DFT results

| Compound | System | Method | Remark | Dissociation energy at 0 K [eV] |
|---|---|---|---|---|
| gas-phase GeF₂Cl₂ fragmenting into GeFCl₂ and atomic fluorine | - | B2GP-PLYP-D3(BJ)//ωB97X-D3(BJ) | not checked against measurements | 5.16 |
| the gas-phase dissociation SnHCl3 → SnHCl2 + Cl | - | B2GP-PLYP-D3(BJ)//ωB97X-D3(BJ) | not checked against measurements | 3.69 |
| gas-phase PHF fragmenting into PF and atomic hydrogen | - | CCSD(T)//ωB97X-D3(BJ) | not checked against measurements | 3.05 |
| gas-phase dissociation Sn(O)Me → SnO + CH3 | - | B2GP-PLYP-D3(BJ)//ωB97X-D3(BJ) | not checked against measurements | 0.19 |
| gas-phase dissociation ZrCpBr2 → ZrBr2 + Cp | - | B2GP-PLYP-D3(BJ)//ωB97X-D3(BJ) | not checked against measurements | 4.96 |
| gas-phase ReCl₃ fragmenting into ReCl₂ and atomic chlorine | - | B2GP-PLYP-D3(BJ)//ωB97X-D3(BJ) | not checked against measurements | 3.33 |
| gas-phase dissociation ZnMe(OtBu) → Zn(OtBu) + CH3 | - | r²SCAN-D4//ωB97X-D3(BJ) | not checked against measurements | 3.00 |
| the gas-phase dissociation ScCl3(AsH3) → ScCl2(AsH3) + Cl | - | CCSD(T)//ωB97X-D3(BJ) | not checked against measurements | 5.51 |
| the gas-phase dissociation tBuNH2 → NHtBu + H | parent molecule: tert-butylamine | PBE0-D3(BJ)//ωB97X-D3(BJ) | not checked against measurements | 4.11 |
| gas-phase dissociation GaF3(NCMe) → GaF3 + MeCN | NCMe: acetonitrile | PBE0-D3(BJ)//ωB97X-D3(BJ) | not checked against measurements | 1.17 |
| the gas-phase dissociation AlCl2(StBu) → AlCl2 + StBu | - | B2GP-PLYP-D3(BJ)//ωB97X-D3(BJ) | not checked against measurements | 3.82 |
| gas-phase dissociation MoOCl(NEt2) → MoO(NEt2) + Cl | - | B2GP-PLYP-D3(BJ)//ωB97X-D3(BJ) | not checked against measurements; a ground state's spin is unsure | 4.50 |
| the gas-phase dissociation GaCl3(PH3) → GaCl3 + PH3 | - | PBE0-D3(BJ)//ωB97X-D3(BJ) | not checked against measurements | 0.74 |
| gas-phase dissociation Rh(iPr-amd)(CO)2 → Rh(CO)2 + iPr-amd | iPr-amd: N,N'-diisopropylacetamidinato | B2GP-PLYP-D3(BJ)//ωB97X-D3(BJ) | not checked against measurements | 4.32 |
| gas-phase dissociation Ta(NtBu)(NH2) → Ta(NH2) + NtBu | - | ωB97M-V//ωB97X-D3(BJ) | not checked against measurements | 5.73 |
| gas-phase dissociation MoCpCl(CO)2 → MoCpCl(CO) + CO | - | PBE0-D3(BJ)//ωB97X-D3(BJ) | not checked against measurements; a ground state's spin is unsure | 1.63 |